Calculated properties

At the r2SCAN with HSE06 band edges level, O vacancy in Ba2Zr7O16 (R-3) (site 18f at 0.01 0.29 0.14) (remark: further charges may be stable) shows an emission width at 300 K (hole capture at charge +1) of 0.67 eV.

At the HSE06 hybrid DFT level, yttrium replacing zirconium neighboring yttrium replacing zirconium in ordered Hf0.5Zr0.5O2 (Pc) (an ordered alloy) shows a binding energy (positive if they attract) (Y_Zr(0) + Y_Zr(0) → Y_Zr–Y_Zr(0)) of 0.74 eV and a binding energy (positive if they attract) (Y_Zr(-1) + Y_Zr(-1) → Y_Zr–Y_Zr(-2)) of -0.17 eV.

According to r2SCAN with HSE06 band edges, nickel replacing rhodium in O6RhSbSr2 (P21/c) (in the growth that favours it most) (remark: further charges may be stable) has a formation energy with Fermi level at valence band top (charge -1) of 0.79 eV.

According to r2SCAN meta-GGA, a (010)-oriented surface of La5NO2S4 (C2/m) (La5NO2S4-terminated, with La5NO2S4 beneath) has a tensile surface stress averaged over directions of 0.8 N/m.

At the HSE06 hybrid DFT level, Sn2TeS6 (P-31m) shows a calculated layer band gap of 1.79 eV.

At the r2SCAN meta-GGA level, a (100)-oriented surface of Cu3O4Sn (Cm) (Sn-terminated, with 2 Cu beneath) shows a work function of 4.72 eV.

According to r2SCAN+rVV10, a (100)-oriented surface of ordered Mg0.25Hg0.75S (P-43m) (terminated by half a layer of Hg, with 2 S beneath, from the bulk band edges) has an ionization energy of 5.91 eV.

According to HSE06 hybrid DFT, fluorine replacing oxygen in zircon-type HfO4Si (remark: the host may rearrange around F_O(-1); shallow levels aren't counted) has a lowest stable charge of -1 e.